Compound, System, Method, Remark, X-ray absorption onset E_onset at the O K edge (0.25 Mb criterion) [eV], Center of gravity of the O K-edge absorption from 528 to 548 eV [eV], O K-edge XAS peak position (1st of 3 peaks) [eV], Energy of the 2nd of 3 peaks in the O K-edge XANES [eV], Photon energy at the 3rd of 3 O K-edge absorption maxima [eV]
amorphous InGaZnO₄ (a-InGaZnO₄), "O atom (neighbours Ga at 1.93 Å (which has 4 O), Zn at 1.98 Å (5 O), Zn at 2.14 Å (4 O), In at 2.15 Å (6 O)), no defects, quench #3, broadening = 1 eV, energy calibrated to expt. ZnO peak", r2SCAN with half a core hole, such values missed their lab check; a learned potential made the glass, 532.42, 538.62, 534.8, 539.2, 544.6